1T-vanadium(IV) sulfide
functional: PBEsol+DMFT
maximum long-time d-shell magnetic moment in the paramagnetic phase: 0.458 μB
highest instantaneous on-site magnetic moment of the d electrons: 1.837 μB

BaAg2Al2 (I4/mmm)
functional: HSE
electronic DOS in a window of about ±0.4 eV centered on the Fermi energy: 0.433 states/eV per atom

tetragonal Ga2AsBi (110) surface (I-42d, tetragonal), 19.1 Å thin film
functional: r²SCAN
ionization potential: 4.57 eV

monoclinic YCaO2Cl (C2/m, monoclinic)
functional: r²SCAN
effective mass of electrons: 0.46 mₑ